First-principles data

Formula  Space group  System  Theory  Result
D03 Fe₃Ga  -  magnesium on the gallium site (Mg_{Ga}), 1-in-8 replacement  r²SCAN  lattice constant a 5.814 Å; mean distance from the doped site to its 8 nearest neighbours 2.543 Å; change in volume per atom 0.997 %
WMoO6  Pm  -  r2SCAN+rVV10  lattice constant a 3.833 Å; lattice constant b 3.721 Å; lattice constant c 7.078 Å; density 6.365 g/cm³; mean distance to the nearest neighbour 1.776 Å; β of the conventional cell 103.8 °